First-principles data

formula, system, functional, remark, "ΔΔE_TS (covered − clean, each vs. gas phase) [eV]"
reaction Ru(C6H6)(tmm)* + O* → Ru(CH2C(CH)CH2)(C6H6)* + OH* on Ru(0001) precovered with 10.1 O per nm², "1.59 nm² cell, tmm: trimethylenemethane", RPBE//rev-vdW-DF2, the clean surface's cell may differ in width, 1.18
the reaction (CH3)2NNH2* → N(CH3)2* + NH2* on Mo(110) precovered with 10.7 O per nm², 1.12 nm² cell, rev-vdW-DF2, this method missed its lab check on clean surfaces' barriers; the layer has a lower arrangement that the search missed, 0.22
HCOOH* dissociation to COOH* and H* on Ir(211) with 1.6 preadsorbed methylcyclopentadienyl groups per nm², 1.82 nm² cell, optB88-vdW//rev-vdW-DF2, the same calculation in rev-vdW-DF2 missed its lab check on clean surfaces' barriers; the clean surface's cell may differ in width; the clean surface's value is doubtful, 0.06
the reaction Rh(EtCp)(cod)* → Rh(EtCp)* + cod* on Rh(111) precovered with 5.7 NH per nm², "1.57 nm² cell, cod: 1,5-cyclooctadiene", rev-vdW-DF2, "this method missed its lab check on clean surfaces' barriers; the barrier may be too high, as the path starts above the reactants' lowest state; DFT didn't follow the whole path; it binds differently on the clean surface; the clean surface's value is doubtful", 1.68
reaction Ru(CO)* → Ru* + CO* on Al-terminated RuAl(100) precovered with 16.7 O per nm², 1.07 nm² cell, r²SCAN+rVV10//rev-vdW-DF2, "the same calculation in rev-vdW-DF2 missed its lab check on clean surfaces' barriers; the layer has a lower arrangement that the search missed; the surface itself rearranges; may include the slab's own magnetism; counts from the reactant's rearranged layer; the top may be too high, as its layer is in a higher form than the reactant's; only an estimate, as no saddle converged", -0.11